Computed values

## NaLaSn$_2$O$_6$ [Fm$\bar{3}$m, No. 225], under 12 GPa
DFT (PBE) results
enthalpy relative to the P4/mmm structure: 69.14 meV/atom

## tetragonal HfNbO6Pb2 [P4mm], under an applied pressure of 9 GPa
PW91 results
remark: doubtful: it includes the strain energy of another functional's geometry
enthalpy relative to the P4/mmm structure: 6.83 meV/atom